Simulation summary

Calculations on a Ga atom (bonded to 4 O; 3.69 Å from the defect) at an O vacancy (charge 0; the missing O was bonded to 1 In, 1 Ga and 1 Zn; nearest metals Ga at 1.5 Å, Zn at 1.7 Å, In at 2.1 Å, Ga at 2.8 Å and Ga at 3.3 Å) in low-density amorphous structure of InGaZnO$_4$ at 5.53 grams per cubic centimetre with DFT-r2SCAN (remark: not checked against measurements; a learned potential made the glass; with the core hole its sign may differ) yield a Ga 1s binding energy shift in the initial-state approximation, relative to the Ga mean in the pristine film of 0.25 eV and an initial-state Ga 1s core-level shift (CLS) from the same atom's binding energy in the pristine structure of -0.09 eV.

With rev-vdW-DF2, we obtain for Ni_S in free-standing monolayer 2H-WS$_2$ (remark: not checked against measurements) a formation energy when neutral (from fcc Ni and α-S) of 3.39 eV.

With PBEsol ΔSCF on r2SCAN+rVV10 geometries, we obtain for an O atom (bonded to C, and to Rh of the surface; accepting an H bond from O) of intact adsorbed acetylacetone (enol) on bare Rh(111) (coverage 1.01 per nm²) (remark: its lab check passed, but had no case like this) an O 1s core-electron binding energy (CEBE) from E$_F$ on a scale anchored to one measured line of 530.55 eV.

With r2SCAN+rVV10 on rescaled r2SCAN geometries, we obtain for neutral Vac$_\text{C}$ in dimolybdenum carbide (Pbcn, no. 60) (reference state for the removed atom: pure C) (remark: not checked against measurements) a formation enthalpy of 1.03 eV.

Calculations on the reaction O-H* + Si2Cl6 → O-Si(SiCl3)Cl2* + HCl (first ligand exchange; SiCl3 = trichlorosilyl) on α-phase Al$_2$O$_3$(0001) surface after hydroxylation, with an areal density of bridging OH of 15.3 nm⁻² (1.37 nm² slab cell) with HSE06-D3(BJ)//r2SCAN+rVV10 (remark: r2SCAN+rVV10 missed its lab check on barriers) yield an apparent barrier referenced to separated reactants of 0.02 eV.

Calculations on the activated complex in the gas-phase protolytic reaction between MoOF$_4$ and HCl that yields MoOClF$_3$ and HF (along the singlet reaction coordinate) with ωB97X-D3(BJ) yield an absolute value of the imaginary frequency of 445 cm-1 and a total Hirshfeld charge of the reactant 1 fragment of 0.07 e.

With rev-vdW-DF2//r2SCAN+rVV10, we obtain for the reaction SiH3CH3(g) → SiH2CH3* + H* (dissociative adsorption; SiH2CH3 goes to the Ga atom and H to the Ge atom) at the two atoms of one dimer (bare Ge and bare Ga) on 2×1 reconstruction of the clean Ge(001) surface (2.56 nm² slab cell) (remark: not checked against measurements; one fragment hasn't reached its own site; other bonds change too) an E(product) − E(separated reactants) of 0.08 eV.

Calculations on gaseous AsCl2(NHtBu)⁻ (doublet, anion of: (tert-butylamino)dichloroarsine) with ωB97X-D3(BJ) yield a highest Hirshfeld atomic spin density on any Cl atom of 0.05 and a Hirshfeld spin population on the tert-butylamido ligand of 0.17.

With ωB97M-V/C-PCM//B3LYP-D4, we obtain for the aqueous cleavage of the Si-N bond of SiF3-N(SiH3)2 (a cluster model of silicon nitride) by water (helped by NH4⁺) (3 further explicit waters, etchant at 1 mol/L, associative path) (remark: this method missed its lab check) a relative Gibbs energy of TS4 (Si-N bond breaking, 25 °C, separated reactants set to zero) of 26.8 kJ mol⁻¹ and a relative Gibbs energy of the post-reaction complex (25 °C, separated reactants as zero) of -7.8 kJ mol⁻¹.

With RPBE//rev-vdW-DF2, we obtain for the reaction Mo(acac)* + O* → Mo(CH3C(O)CHC(CH2)O)* + OH* on Mo(321) (acac: acetylacetonate) (remark: the barrier may be too low, as DFT didn't follow the whole path) an E$_{TS}$ − E$_{IS}$, with the reactants adsorbed separately as the initial state of 1.08 eV.

With DD-PBE0, we obtain for N on O's site in amorphous In-Ga-Zn oxide (In:Ga:Zn = 2:1:1) (at an O site originally bonded to Zn at 1.94 Å, In at 2.12 Å, In at 2.14 Å, In at 2.19 Å) (remark: a learned potential made the glass; not checked against measurements, and a related check on crystals missed; one site in one model) a ΔE for filling V_O with ½N$_2$ (q = 0 → -1, E$_F$ = E$_{CBM}$, negative if favorable) of -0.10 eV and a ΔE for filling V_O with ½N$_2$ (q = +2 → -1, E$_F$ = E$_{CBM}$, negative if favorable) of -1.10 eV.

With ωB97M-V/SMD//B3LYP-D4, we obtain for neutral hydrolysis of the Si–C bond of the SiC or SiCO model cluster Si(OH)$_3$-CH$_2$SiH$_3$ in water (adduct-free direct route in pure H₂O, 2 explicit waters in addition to the reactants) (remark: this method missed its lab check) a Gibbs free energy barrier at 25 °C (largest rise from the reactants or any preceding minimum) of 191.4 kJ mol⁻¹ and a lg(k/s⁻¹) per bond from Eyring theory in pure H2O at 25 °C of -20.7.